DFT results

| compound | symmetry | functional | tuned share of exact exchange at short range [%] | spread of the Wannier function that it's tuned on [Å²] |
|---|---|---|---|---|
| NaLiMgSiTe₄ | Pc | an optimally tuned hybrid (PBE-based) | 38.9 | 2.96 |
| Li2ZnSnTe4 | I-4 | an optimally tuned hybrid (PBE-based) | 35.4 | 2.90 |
| orthorhombic Bi₂Se₃ | Pnma | an optimally tuned hybrid (PBE-based) | 20.9 | 3.99 |
| VO(AsO₄) | P2₁/c | an optimally tuned hybrid (PBE-based) | 24.5 | 1.83 |